Simulation summary

1. Ni3InSi2 in P6/mmm: PBEsol formation energy per atom -0.45 eV atom⁻¹
2. monoclinic Ti₄Co₇Ni in P2/m, at a pressure of 20 GPa: optB88-vdW mean density of states in a window of roughly ±0.4 eV centred on EF 1.292 states/eV per atom
3. monoclinic LaPbS₂Cl in P2₁/m: r2SCAN conduction-band effective mass 0.59 m0
4. monoclinic NaAsTi₂O₆ in C2/m: PBEsol+U mh* (harmonic average over directions) 1.208 m0
5. CdBiSbTe in R3m, on the lattice of CdInSbTe: r2SCAN (remark: without LO-TO splitting) highest phonon wavenumber at q = 0 (without LO–TO splitting) 179 cm⁻¹
6. tetragonal HfRuCoP₂ in I4̄m2: HSE06 calculated band gap 0.00 eV
7. orthorhombic Mg₃CdO₄ in Pmmm: r2SCAN lowest ω_opt(Γ) (< 0 if imaginary) 114.8 cm⁻¹, Tr(κL)/3 at room temperature 7.931 W/m·K, lattice thermal conductivity (κxx + κyy + κzz)/3 at room temperature with one isotope per element 8.064 W/m·K
8. orthorhombic Cd₄HgS₄Te in Imm2, (001) in-plane biaxial strain of +2%, no out-of-plane cell relaxation: LDA (remark: doubtful: the gap is so narrow that the bands may be crossed or inverted) calculated band gap 0.02 eV